{"compound": "cubic gallium phosphide", "system": "phosphorus vacancies, charge +3", "method": "r²SCAN", "remark": "a lower structure may have been missed; this charge state may not be the stable one", "distance from the vacant site to Ga (the 4 nearest Ga) [Å]": 2.89}
{"compound": "Zn on Cu(110) in pseudomorphic registry", "method": "r2SCAN+rVV10", "remark": "this method missed its lab check on wetting", "energy per atom to add monolayer 1 from the unstrained bulk metal (negative if it wets) [eV]": -0.53, "energy per atom to add monolayer 2 from the unstrained bulk metal [eV]": -0.01, "energy per atom to add monolayer 3 from the unstrained bulk metal [eV]": -0.04, "change in surface energy from the first monolayer, against the bulk metal [J/m²]": -0.95, "binding energy per atom of the first monolayer against free atoms (positive if bound) [eV]": 2.22, "energy per atom to bury the first monolayer under the substrate's top layer [eV]": 0.24}
{"compound": "O-site N dopant in a-InGaZnO4 (3 K/ps quench)", "system": "at an O site originally bonded to Ga at 1.84 Å, In at 2.06 Å, In at 2.12 Å", "method": "DD-PBE0", "remark": "a learned potential made the glass; not checked against measurements, and a related check on crystals missed; one site in one model", "reaction energy of filling the O vacancy (negative if favourable) (from ½N2, charge 0 when empty and -1 when filled, Fermi level at the conduction band minimum) [eV]": -0.37, "reaction energy of filling the O vacancy (negative if favourable) (from ½N2, charge +2 when empty and -1 when filled, Fermi level at the conduction band minimum) [eV]": -1.32}
{"compound": "reaction Pt(cod)* → Pt(cyclo[CH2CH2CHCHCH2CHCHCH])* + H* on Si-terminated PtSi(011) (axes b < a < c)", "system": "cod: 1,5-cyclooctadiene", "method": "harmonic transition-state theory on r2SCAN+rVV10//rev-vdW-DF2", "remark": "the same calculation in rev-vdW-DF2 missed its lab check on barriers", "log10 of the forward rate constant in s⁻¹ (200 °C)": 1.1, "log10 of the forward rate constant in s⁻¹ (300 °C)": 3.0, "log10 of the forward rate constant in s⁻¹ (400 °C)": 4.4, "log10 of the backward rate constant in s⁻¹ (300 °C, per site at unit coverages)": -3.7}
{"compound": "one additional C atom incorporated in an amorphous Ru50Ta50 matrix", "system": "in one cell, at the highest saddle of the easiest endless path, with nearby atoms Ta 2.07, Ta 2.12, Ta 2.17, Ta 2.19, Ru 2.20 Å away", "method": "r²SCAN", "remark": "a learned potential made the glass; no mode is imaginary here, as the unstable one also moves the host", "vibrational frequency of C in the fixed host (lowest of three modes) [cm⁻¹]": 215, "vibrational frequency of C in the fixed host (middle of three modes) [cm⁻¹]": 576, "vibrational frequency of C in the fixed host (highest of three modes) [cm⁻¹]": 730}
{"compound": "organosilicate glass (SiCOH) with one methyl group to each Si (modelled as Si22C22O33H66)", "system": "reaction Si-CH3 + H2O → Si-OH + CH4 of one molecule with one Si-CH3 bond, at one 1.83 Å bond picked for a low product, with the attacked Si bonded to 3 O and 1 C, and the leaving C to 3 H and 1 Si at angles of 108°, 111° and 113° to the bond, in the product", "method": "r2SCAN+rVV10", "remark": "the glass is a bond-switching model", "distance from the attacked Si to the molecule's O [Å]": 1.62}
{"compound": "aminated monoclinic HfO2(001) surface carrying 3.8 μ-NH2 and 3.8 μ-OH groups per nm²", "system": "etch step *Hf + *NH2 + HF(g) + H2O(g) → *Hf-F + H2O(g) + NH3(g) (HF turning NH2 into NH3, with H2O as the proton's relay), 1.06 nm² cell", "method": "rev-vdW-DF2//r2SCAN+rVV10", "remark": "not checked against measurements; a better way to the gas may need less; the surface is metastable, as it has a lower form", "desorption energy of both gaseous products [eV]": 1.62}
{"compound": "amorphous mixed oxide of indium, gallium and zinc in the atomic proportions 4:2:3", "system": "O atom (bonded to 3 In and 1 Zn; 3.91 Å from the defect) at an O vacancy (charge 0; the missing O was bonded to 3 In and 1 Zn; nearest metals In at 1.7 Å, In at 2.1 Å, Zn at 2.4 Å, In at 2.7 Å and Zn at 3.1 Å)", "method": "r²SCAN", "remark": "not checked against measurements; a learned potential made the glass; it may ionize in a larger cell; with the core hole its sign may differ", "initial-state O 1s binding-energy shift (relative to its element's mean in the defect-free film) [eV]": 0.20, "initial-state O 1s binding-energy shift (relative to the same atom without the defect) [eV]": 0.13}